Compound, Space group, System, Functional, Remark, Result
WC (tungsten carbide), "P6̄m2, No. 187", "Ar at an interstitial site (Arᵢ), most stable site, Ar taken from Ar gas", PBEsol on rescaled r²SCAN geometries, "not checked against measurements; the small cell strains the interstitial, raising its energy", solution energy (without zero-point energy) 15.61 eV; solution energy (with zero-point energy from r2SCAN) 15.68 eV
AuAl2, Fm-3m, "dissolved Ge, rich limits set by the pure elements or spontaneous vacancies, ignoring other compounds", PBEsol on r²SCAN geometries, the same calculation in r2SCAN missed its lab check, "equilibrium activation energy of diffusion by Al vacancies, from its most stable site (Au-rich) 1.97 eV; equilibrium activation energy of diffusion by Al vacancies, from its most stable site (Al-rich) 3.42 eV"
Rh(111) with no preadsorbed species, -, "band of the antisymmetric deformation of CH3 bonded to C (the higher in wavenumber of 2 such; one mode per cell) at the reacting site before the step Et* + H* → C2H6 (earlier: C2H6 dissociates at a bond to H), 1.0 nm² cell", r²SCAN+rVV10, such values missed their lab check in r2SCAN+rVV10, harmonic wavenumber 1462 cm-1; harmonic wavenumber with D in place of H 1046 cm-1
Sn at the coherent interface of Ir(111) with Ru(0001), -, "one solute atom per 0.77 nm², matched at 1:1 surface cells, rotated by 0°, Ru strained by 0.5% and 0.5%", DFT (r2SCAN), "not checked against measurements; an idealized interface, with no sites tried inside the Ru", segregation energy from a substitutional site in bulk Ir (negative if bound) (most stable site) -0.04 eV